Calculated properties

According to r2SCAN meta-GGA, Ba$_{3}$MgCd$_{3}$Au$_{4}$ in Cm has a formation energy of -0.62 eV/atom.
According to DFT (PBEsol), Hf$_{3}$Zr$_{3}$CoIn$_{2}$ in P$\bar{6}$2m has a formation energy of -0.25 eV/atom.
At the PBEsol+D3(BJ) level, cesium strontium chloride in P4/mbm shows a formation energy of -2.66 eV/atom.
According to SevenNet-l3i5 (machine-learned potential), SrCaSe$_{4}$ in P4/nbm has a formation energy of -1.32 eV/atom.